DFT results

formula	symmetry	case	functional	remark	cell spin magnetic moment [Bohr magnetons]	maximum local spin moment [Bohr magnetons]
MnP4	Cc	Fe substituting for Mn (site 2 of 2), 1 in 8	r2SCAN	-	1	0.855
IrTaZn$_{2}$	F$\bar{4}$3m	Ni on the Zn site (next to 4 Ir and 4 Zn), site fraction 1/16	LMBJ	doubtful: the moment doesn't fit the electron count, so bands are partly filled on this k-mesh	1.404	0.595
MgNb$_{2}$O$_{8}$Zr	P2	Lu on the Zr site, site fraction 1/4	Hartree-Fock	doubtful: the cell isn't fully relaxed	1	0.580
CsCuSe$_{2}$Zn	Cmme	neutral Se on the Cu site, simulation box of 30 atoms	LDA	doubtful	0.336	0.097
Co$_{5}$Sb$_{5}$Ta$_{4}$	I$\bar{4}$	Fe on the Co site (7-fold site), site fraction 1/10	r²SCAN+rVV10	-	1	1.268
ilmenite-type ZnGeO3	R-3	Fe substituting for Ge, 1 in 8	r2SCAN	-	4	3.399
MnO$_{4}$Ti	P2$_{1}$/c	neutral Ti vacancy, simulation box of 36 atoms	HSE06	doubtful	4	2.697
strontium aluminum niobate (Sr$_{2}$AlNbO$_{6}$)	Fm$\bar{3}$m	Sc on the Nb site, site fraction 1/4	HSE06	doubtful: the k-mesh, or the interpolation on it, may be too coarse	0.500	0.047
Cu$_{2}$S$_{4}$Tl$_{2}$Zr	C2/m	neutral S on the Cu site, simulation box of 27 atoms	LDA	doubtful	0.000	0.000
magnesium metasilicate post-perovskite	Cmcm	B on the Si site, site fraction 1/12	r²SCAN+D3(BJ)-ATM	-	1	0.502
AsGa$_{5}$In$_{2}$P$_{6}$	P1	neutral Ga vacancy (site 1 of 5), simulation box of 42 atoms	SCAN+rVV10	doubtful	0.999	0.154
F$_{6}$ReZn	R$\bar{3}$	Cd on the Zn site, site fraction 1/4	LDA	-	12	2.302
Hf$_{2}$S$_{10}$Ti$_{2}$Zr	P3m1	Br on the S site (site 8 of 10), site fraction 1/30	mTASK	doubtful	0.372	0.119
BaTiV2O8	C2/m	neutral Ba vacancy, 48-atom cell	PBEsol	doubtful: the cell isn't fully relaxed	1.818	0.116
NiO$_{6}$Sr$_{4}$	R$\bar{3}$c	Se on the O site, Se doping level: 8.33%	BEEF-vdW	doubtful: the moment doesn't fit the electron count, so bands are partly filled on this k-mesh	0.665	0.265
strontium carbonate (SrCO$_{3}$)	Ama2	B on the C site, site fraction 1/6	r2SCAN	-	1	0.280